rearranged form of bare monoclinic HfO2(001), then modified (added HCl: 0.9 per nm²), recoil ejection of Hf from the surface, kick along the outward normal to the Hf atom, which has 5 Hf-O and 1 Hf-Cl bonds to the surface and lies 1.97 Å below the highest atom, 1.06 nm² cell at 0 K, one trajectory after a recoil of 17.58 eV, the departing fragment being the kicked atoms with any ligands that hung on them, less any that have broken away by r2SCAN molecular dynamics (remark: may be off, as the trajectory didn't conserve energy well) -> kinetic energy of the departing fragment along the normal (at 112.3 fs) 3.04 eV, kinetic energy of the departing fragment along the normal (at 145.3 fs) 1.68 eV, kinetic energy of the departing fragment along the normal (at 182.8 fs) 1.52 eV, kinetic energy of the departing fragment along the normal (at 224.8 fs) 1.10 eV